r2SCAN gives an In atom (bonded to 4 O; to 5 O without the defect; 3.78 Å from the defect) at an O vacancy (charge 0; the missing O was bonded to 1 In, 1 Ga and 1 Zn; nearest metals Ga at 1.4 Å, Zn at 1.8 Å, In at 2.2 Å, Zn at 3.0 Å and In at 3.5 Å) in amorphous InGaZnO4 of low density (5.24 g/cm³) (remark: not checked against measurements; a learned potential made the glass; with the core hole its sign may differ) an initial-state contribution to the In 1s binding energy shift from the average over In atoms in the defect-free film of 0.21 eV and an initial-state contribution to the In 1s binding energy shift, referenced to the same atom with no defect present of 0.19 eV.